Computed values

Within ωB97M-V/SMD//B3LYP-D4 with no outer waters and a literature proton hydration energy, the aqueous equilibrium [VO2Cl2]⁻ + H2O ⇌ [VO2Cl2(OH)]²⁻ + H⁺ (remark: this method missed its lab check; the method's mean absolute error on like measurements is 4.1 log units) is found to have a pKa at 25 °C of 10.6 and a standard Gibbs energy of reaction at 25 °C of 60.6 kJ/mol.
H⁺ release by C3H4NS⁺ in water to form its conjugate base C3H3NS (ligand, in any protonation state: thiazole) was studied in ωB97M-V/SMD//B3LYP-D4 with 12 explicit outer waters (remark: the method's mean absolute error on like measurements is 1.1 log units), where its pKa at 25 °C equals 2.3 and its standard Gibbs energy of reaction at 25 °C equals 13.1 kJ/mol.
the deprotonation of [In(C5H7O2)(H2O)4]²⁺ in water to give [In(C5H7O2)(OH)(H2O)3]⁺ and H⁺ (ligand, in any protonation state: acetylacetonate) was studied in PBE0-D3(BJ)/SMD//B3LYP-D4 with 12 explicit outer waters (remark: the same calculation in ωB97M-V/SMD missed its lab check; the method's mean absolute error on like measurements is 2.2 log units), where its pKa at 25 °C equals 4.6.
the deprotonation of [Al(C3H3O4)(H2O)4]²⁺ in water to give [Al(C3H2O4)(H2O)4]⁺ and H⁺ (ligand, in any protonation state: malonate) was studied in ωB97M-V/C-PCM//B3LYP-D4 with no outer waters and a literature proton hydration energy (remark: the same calculation in ωB97M-V/SMD missed its lab check), where its pKa at 25 °C equals -9.2.
the solution-phase equilibrium [Ru(C2H7O7P2)(H2O)5]²⁺ ⇌ [Ru(C2H6O7P2)(H2O)4]⁺ + H⁺ + H2O (solvent: water) (ligand, in any protonation state: 1-hydroxyethane-1,1-diphosphonate) was studied in ωB97M-V/SMD//B3LYP-D4 with 12 explicit outer waters (remark: this method missed its lab check; the method's mean absolute error on like measurements is 1.6 log units), where its pKa at 25 °C equals -1.3 and its standard Gibbs energy of reaction at 25 °C equals -7.2 kJ/mol.
the aqueous equilibrium [Y(HO2)2(H2O)5]⁺ ⇌ [Y(HO2)2(OH)(H2O)3] + H2O + H⁺ (ligand, in any protonation state: peroxide) was studied in PBE0-D3(BJ)/SMD//B3LYP-D4 with 12 explicit outer waters (remark: the same calculation in ωB97M-V/SMD missed its lab check; the method's mean absolute error on like measurements is 2.2 log units), where its pKa at 25 °C equals 5.5.
Within PBE0-D3(BJ)/SMD//B3LYP-D4 with 12 explicit outer waters, the solution-phase equilibrium [Fe(C2O4)(H2O)4]⁺ ⇄ [Fe(C2O4)(OH)(H2O)3] + H⁺ (solvent: water) (ligand, in any protonation state: oxalate) (remark: the same calculation in ωB97M-V/SMD missed its lab check; the method's mean absolute error on like measurements is 2.2 log units) is found to have a pKa at 25 °C of -0.2.
the acid dissociation [CrO2F(OH)] ⇌ [CrO3F]⁻ + H⁺ in water was studied in ωB97M-V/SMD//B3LYP-D4 with no outer waters and a literature proton hydration energy (remark: this method missed its lab check; the method's mean absolute error on like measurements is 4.1 log units), where its pKa at 25 °C equals -8.7 and its standard Gibbs energy of reaction at 25 °C equals -49.9 kJ/mol.
the solution-phase equilibrium [Ni(OH)(H2O)5]⁺ ⇄ [Ni(OH)2(H2O)4] + H⁺ (solvent: water) was studied in LC-ωPBE-D3(BJ)/SMD//B3LYP-D4 with no outer waters and a literature proton hydration energy (remark: the same calculation in ωB97M-V/SMD missed its lab check; the method's mean absolute error on like measurements is 4.1 log units), where its pKa at 25 °C equals 16.1.
Within r²SCAN-D4/SMD//B3LYP-D4 with 12 explicit outer waters, the solution-phase equilibrium [Sb(OH)4(H2O)2]⁺ ⇄ [Sb(OH)5(H2O)] + H⁺ (solvent: water) (remark: the same calculation in ωB97M-V/SMD missed its lab check; the method's mean absolute error on like measurements is 2.6 log units) is found to have a pKa at 25 °C of -1.7.
the aqueous equilibrium [CoCl(H2O)5]⁺ ⇌ [CoCl(OH)(H2O)3] + H2O + H⁺ was studied in ωB97M-V/SMD//B3LYP-D4 with 12 explicit outer waters (remark: this method missed its lab check; the method's mean absolute error on like measurements is 1.6 log units), where its pKa at 25 °C equals 11.1 and its standard Gibbs energy of reaction at 25 °C equals 63.5 kJ/mol.
Within ωB97M-V/SMD//B3LYP-D4 with no outer waters and a literature proton hydration energy, the solution-phase equilibrium [Ce(C5H7O2)(H2O)7]²⁺ ⇌ [Ce(C5H7O2)(OH)(H2O)5]⁺ + H⁺ + H2O (solvent: water) (ligand, in any protonation state: acetylacetonate) (remark: this method missed its lab check; the method's mean absolute error on like measurements is 4.1 log units) is found to have a pKa at 25 °C of 10.6 and a standard Gibbs energy of reaction at 25 °C of 60.2 kJ/mol.